Simulation summary

Compound	Case	Theory	Remark	Result
TiN(111), with a full layer of O in the places of the next N, and H on one O in three, carrying the product of O-H* + Mo(NMe2)4 → O-Mo(NMe2)3* + HNMe2	H2 adsorbed, lateral cell area: 0.93 nm²	r2SCAN+rVV10	the precursor's own reaction is doubtful	change in the surface-normal dipole moment per cell on adsorption, positive if its positive end is on the vacuum side -0.02 e Å; adsorption-induced work function change 0.03 eV; ZPE correction to the adsorption energy 0.07 eV; ΔS_ads^harm at 250 °C, 1 bar -80 J/(mol K)
amorphous HfO2 with 6.7 OH/nm²	H2O adsorbed on a full inhibitor layer of HCOOH (bound by HCOOH + OH* → CHO2* + H2O; 6.7 per nm²), lateral cell area: 1.19 nm²	r2SCAN+rVV10	one patch of a glass that a learned potential made	change in the surface-normal dipole moment per cell on adsorption, positive if its positive end is on the vacuum side 0.27 e Å; ZPE correction to the adsorption energy 0.13 eV; ΔS_ads^harm at 250 °C, 1 bar -154 J/(mol K)